* CH₃CHC/Ru(101̄1): rev-vdW-DF2 minimum bond length from adsorbed-species carbon to surface ruthenium 2.12 Å, maximum C-C bond length within the adsorbate 1.51 Å, r(C–H) within the adsorbate 1.10 Å